With rev-vdW-DF2, we obtain for the reaction CH3CHCH2* → CH2CHCH2* + H* on Si-terminated CoSi2(111) (remark: this method missed its lab check) a forward activation barrier from the adsorbed reactant of 0.67 eV and an apparent activation energy relative to the gas-phase reactant of 0.02 eV.

With rev-vdW-DF2, we obtain for the reaction Ru(C6H6)(chd)* → Ru(cyclo[CCHCHCHCHCH])(chd)* + H* on Ru(0001) precovered with 1.3 C6H6 per nm² (1.59 nm² cell, chd: 1,3-cyclohexadiene) (remark: this method missed its lab check on clean surfaces' barriers; the barrier may be too high, as the path starts above the reactants' lowest state) a forward activation barrier from the adsorbed reactant of 0.62 eV and a reverse activation energy relative to the separately adsorbed products of 3.07 eV.

With r²SCAN+rVV10//rev-vdW-DF2, we obtain for the reaction BHBr* → BBr* + H* on Mo(321) (remark: the same calculation in rev-vdW-DF2 missed its lab check; the barrier may be too low, as DFT didn't follow the whole path) a forward activation barrier from the adsorbed reactant of 0.35 eV.

With optB88-vdW//rev-vdW-DF2, we obtain for CH3CH(ads) → CH3C(ads) + H(ads) on Si-terminated tetragonal WSi2(112) (remark: the same calculation in rev-vdW-DF2 missed its lab check; the surface itself rearranges) a forward activation barrier from the adsorbed reactant of 0.78 eV.